Calculated properties

| compound | system | functional | remark | result |
|---|---|---|---|---|
| bare AlN(10-10) | surface Al atom (bonded to 3 N, and to I of the adsorbate; level with the adsorbate-free surface's top heavy atom) beside intact adsorbed SiH2I2, coverage 1.08 per nm² | r²SCAN ΔSCF on r²SCAN+rVV10 geometries | its lab check passed, but had no case like this; its calibration, in a metal, may not carry over; at best metastable, as a reacted form is lower | Al 2p3/2 core-level binding energy (CLBE, from the surface's pre-adsorption vacuum level, aligned to one measured peak) 77.96 eV |
| bare Al(111) | surface Al atom (bonded to 6 Al, and to N of the adsorbate; 0.4 Å above the adsorbate-free surface's top heavy atom; one of 3 alike) beside reacted Sn(NMe2)4 (split into C6H18N3Sn (on Al) and C2H6N (on Al)), coverage 0.91 per nm² | r²SCAN ΔSCF on r²SCAN+rVV10 geometries | its lab check passed, but had no case like this; other products may be lower | Al 2p3/2 core-level binding energy (CLBE, Fermi-level reference, aligned to one measured peak) 72.83 eV; binding energy offset of the aluminum 2p3/2 photoemission peak from the substrate's own peak 0.18 eV; Al 2p3/2 BE shift from the substrate line (initial-state part only) 0.09 eV; final-state relaxation term in BE(Al 2p3/2) − BE(substrate Al 2p3/2) 0.09 eV |
| hydroxylated α-Al$_{2}$O$_{3}$(0001) surface with 15.3 bridging OH groups per nm² | Al atom (bonded to 3 I, and to 3 O of the surface) of intact adsorbed AlI3, adsorbate coverage of 0.73 per nm² | HSE06 ΔSCF on r²SCAN+rVV10 geometries | its lab check passed, but had no case like this; its calibration, in a metal, may not carry over | Al 2p3/2 core-level binding energy (CLBE, from the surface's pre-adsorption vacuum level, aligned to one measured peak) 78.79 eV |